Task: estimate the DFT-PBEsol result for FeCo₂Pb (Fm3̄m).
Answer: total magnetic moment per atom 1.41 μ_B/atom

Task: estimate the vdW-DF-cx result for MgAgZn2 (P4/mmm).
Answer: min. optical phonon freq. at Γ (imag. as negative) 116.5 cm⁻¹

Q: What does hybrid DFT (HSE06) give for W₂IrCo (I4/mmm)?
A: The calculated energy gap is 0.00 eV.

Task: estimate the PBEsol+DMFT result for TiCrN₂ (P4/mmm).
Answer: calculated energy gap 0.00 eV

Q: What does DFT (r2SCAN) give for CsRbLi2Hg2Te4 (Cmm2)?
A: The average volume per atom is 36.2 A^3/atom.

Task: estimate the DFT-PBEsol result for Sc₂HfIn (P4/mmm).
Answer: average volume per atom 22.0 A^3/atom

Q: What does DFT-PBEsol give for YCuOSe (P4/nmm) (at p = 2.5 GPa) (remark: without LO-TO splitting)?
A: The ω_max(Γ) is 536 cm⁻¹.

Task: estimate the hybrid DFT (HSE06) result for Cu₃In (I4/mmm) (using the Cu₃Al cell parameters).
Answer: min. optical phonon freq. at Γ (imag. as negative) 133.8 cm⁻¹

Task: estimate the AM05+U result for Sc₂O₂Se (P3̄m1).
Answer: hole conductivity effective mass (directional harmonic mean) 0.451 mₑ

Task: estimate the DFT (r2SCAN) result for ordered Sn₀.₂₅Si₀.₇₅ (P6̄m2).
Answer: volumetric mass density 3.595 g/cm^3, mean nearest-neighbour distance 2.420 Å, a 4.024 Å, length of lattice vector c 13.37 Å and ⟨d⟩ from the Sn site to its 4 NNs 2.548 Å

Q: What does DFT-PBEsol give for BeZnTe2 (P3m1)?
A: The E_form is -0.34 eV per atom.

Task: estimate the optB88-vdW result for Li₂GeMoN₄ (I4̄).
Answer: calculated energy gap 1.68 eV